DFT results

- In5AlSb6 (#146): MACE-MPA-0 (machine-learned potential) enthalpy of formation -0.13 eV/atom
- TiNbAl6 (Cmmm): DFT (LDA) enthalpy of formation -0.43 eV/atom
- LaCuTe2 (#51): MS0 enthalpy of formation -0.91 eV/atom
- RbTlS (P3m1): PET-OMat-S (machine-learned potential) enthalpy of formation -0.71 eV/atom
- ordered ZnSe0.5Te0.5 (#156): DFT (LDA) enthalpy of formation -0.50 eV/atom
- ordered Sr0.5Ca0.5F2 (#123): PET-MAD-S 1.6+D3(BJ) (machine-learned potential) enthalpy of formation -4.30 eV/atom
- PtPd2Ga (#123): rev-vdW-DF2 enthalpy of formation -0.43 eV/atom
- Ca2CuZn3 (#166): DFT-HSE06 enthalpy of formation -0.19 eV/atom
- PtPd2In (#123): PET-OMAD-S (machine-learned potential) enthalpy of formation -0.43 eV/atom
- Cs2SrSn2Se2S2 (#12): SCAN (remark: doubtful: it includes the strain energy of another functional's geometry) enthalpy of formation -1.25 eV/atom
- TiSnS3Se (#8): optB88-vdW (remark: doubtful: it includes the strain energy of another functional's geometry) enthalpy of formation -0.95 eV/atom
- CaSnC4N4S4 (#5): DFT-HSE06 enthalpy of formation -0.11 eV/atom